DFT results

PBEsol ΔSCF on r²SCAN+rVV10 geometries run on pristine (001) facet of m-HfO2, B atom (bonded to 3 F, and to O of the surface) of intact adsorbed BF3, coverage 0.95 per nm² (remark: its lab check passed, but had no case like this; the surface is metastable, as it has a lower form; partly dissociated, with a bond stretched by over 18%; at best metastable, as a reacted form is lower; a bond of the surface opens) finished: E_B(B 1s) (adsorbate-free surface E_vac = 0, calibrated to one experimental line) = 199.98 eV
HSE06 ΔSCF on r²SCAN+rVV10 geometries run on α-quartz SiO2(10-10) with 7.6 vicinal silanols per nm², B atom (bonded to 3 Cl, and to O of the surface) of intact adsorbed BCl3, coverage 0.76 per nm² (remark: its lab check passed, but had no case like this) finished: E_B(B 1s) (adsorbate-free surface E_vac = 0, calibrated to one experimental line) = 198.92 eV
PBEsol ΔSCF on r²SCAN+rVV10 geometries run on hydroxylated hexagonal La2O3(0001) with a surface OH concentration of 10.0 × 10¹⁴ cm⁻², B atom (in B2H6; bonded to 3 H, and to O of the surface) of reacted B2H6 (rearranged), coverage 0.83 per nm² (remark: its lab check passed, but had no case like this; one of several forms of this termination; the surface is metastable, as it has a lower form; other products may be lower; a little less sure, as it converged slowly) finished: E_B(B 1s) (adsorbate-free surface E_vac = 0, calibrated to one experimental line) = 193.85 eV
RPBE ΔSCF on r²SCAN+rVV10 geometries run on bare Co(0001) slab, B atom (in BH2; bonded to 2 H, and to 3 Co of the surface) of the adsorbed product of the step BH3 → BH2* + H*, coverage 1.19 per nm² (remark: its lab check passed, but had no case like this; the product may have lower forms) finished: B 1s binding energy (referenced to the Fermi level, calibrated to one measured line) = 188.47 eV
r²SCAN ΔSCF on HSE06 geometries run on Si4O5N2/Si(001), added B atom (bonded to 1 O at 1.37 Å and 2 N at 1.46 to 1.51 Å; 4.0 Å into the amorphous Si4O5N2 from the interface) at a Si dangling bond (backed by two N and one O) with B in place of the Si (charge 0; 4.0 Å into the amorphous Si4O5N2 from the interface) in a stack (remark: atoms' shifts narrowly missed their lab check; one small model of the interface; a final state kept from drawing electrons into an empty level) finished: B 1s peak position in binding energy (zero at the Si VBM, one-point experimental calibration) = 192.38 eV